Computed values

[HSE] A-type La2O3, N-Si pair (N_O–Si_La), charge -1, spin 1/2, on the O site with 4 La at a mean 2.39 Å, about C1 symmetry, nucleus: La with 7 O at 2.32 to 2.74 Å, 6.71 Å from the atom with the most spin (remark: this charge is never the stable one; the cell is far too small for this state; the isotropic part lacks core polarization): principal ¹³⁹La hyperfine coupling of smallest magnitude = 22.6 MHz, principal ¹³⁹La hyperfine coupling of second-largest magnitude = 23.6 MHz, largest-magnitude principal value of the ¹³⁹La hyperfine tensor = 24.0 MHz